First-principles data

crystal	symmetry	case	method	remark	DOS within ~0.4 eV of E$_F$ [states/eV per atom]
monoclinic Ti$_6$N	C2/m	W$_\text{Ti}$ center, 1 in 24	HSE06 hybrid DFT	-	0.515
tetragonal CaIr$_2$Ge$_2$	I4/mmm	-	AM05	-	0.304
Ta2Co	I4/mcm	Ge substituting for Ta, 1 in 16	DFT (PBEsol)	-	0.912
tetragonal AgAu$_3$In$_8$	P422	-	r2SCAN meta-GGA	doubtful	0.320
rhombohedral Hf$_3$Ti$_4$N$_7$	R$\bar{3}$m	H$_\text{N}$ center (site 4 of 4), 14.3% H	rev-vdW-DF2	-	0.401
tetragonal CaNb$_{23}$Au$_8$	I$\bar{4}$m2	-	DFT (PBEsol)	-	1.078
rhombohedral Re$_3$SnS$_4$Te$_4$	R3m	Se$_\text{S}$ center (next to 3 Re), 1 in 16	r2SCAN meta-GGA	-	0.394
trigonal Y$_3$PBi$_2$	P$\bar{3}$m1	Va$_\text{Y}^{×}$ center (next to 3 Bi and 3 P), 24-atom cell	DFT (PBEsol)	-	0.389
tetragonal Cr$_2$Mn$_3$Al	P4/mmm	-	DFT (PBEsol)	-	0.867
tetragonal CoAl$_5$	I4/mcm	-	BLYP	-	0.322
rhombohedral HfNb$_3$WC$_5$	R3m	Ti$_\text{W}$ center, 1 in 4	OFR2	-	0.313
Sc2CoNiGa10	P4/mmm	neutral Ga-on-Sc antisite, 28-atom cell	DFT-LDA	-	0.349